Calculations on Ta at the (112̄1)[11̄00] symmetric tilt grain boundary of hcp Ru (one Ru atom replaced by solute per 0.84 nm² of GB, 3.2 Å from the boundary plane) with r²SCAN (remark: this method missed its lab check) yield a segregation energy from substitutional solution in bulk ruthenium (negative when the solute is bound) of -0.06 eV.